Calculated properties

HSE06 run on Tl3LaO6 [P21/m] finished: computed band gap = 1.26 eV
HSE06 run on HgMg26Se27 [Fm-3m] finished: formation energy = -1.35 eV/atom
PBEsol run on CaNbN2 [R-3m] finished: density = 5.65 g/cm³, energy above competing phases = -17 meV/atom, states at Fermi level = 0.40 per eV per atom
r2SCAN run on N2ScZr2 [Immm], neutral nitrogen-site vacancy, N-rich chemical potentials finished: formation energy = 4.21 eV
r2SCAN+rVV10 run on InKTe2 (100) [I4/mcm] finished: surface energy = 0.31 J/m2
RPBE run on As4CrFe (011) [P2/m] finished: adsorption energy of N by RPBE = 0.75 eV
r2SCAN run on Hf3Co8Ga [R-3m], (0001) surface (remark: on the Hf side of (0001), with the saddle 0.89 eV below the gas) finished: barrier to splitting gaseous H2O in r2SCAN = 0.00 eV
r2SCAN run on Cd4Ge2Sr [Cmmm] finished: computed band gap = 0.00 eV
r2SCAN run on Bi7Cs3Se12 [Cm] finished: bulk modulus = 28 GPa
r2SCAN+rVV10 run on GaGeSe [R-3m] finished: bulk modulus = 39 GPa
r2SCAN+rVV10 run on WCd11As24 [C222], (111) surface (remark: perhaps lowered by a distortion) finished: surface energy = 0.62 J/m2
RPBE run on AsLa3Te3 (001) [P21/m] finished: adsorption energy of H by RPBE = 0.80 eV, adsorption energy of OH by RPBE = 0.15 eV, adsorption energy of H less that of OH by RPBE = 0.65 eV
HSE06 run on SbSi53 [F-43m] finished: formation energy = 0.02 eV/atom
r2SCAN run on Al2O5Si [Pnnm] finished: computed band gap = 5.67 eV; vs experimental value: band gap = 9.2 eV (andalusite, 300 K, normal-incidence specular reflectance)
HSE06 run on MgGeTeO6 [P-31c] finished: net magnetic moment = 0.00 μB/atom
r2SCAN run on Ba24VMo7O48 [P1] (remark: the magnetic order is undecided) finished: net magnetic moment = 0.01 μB/atom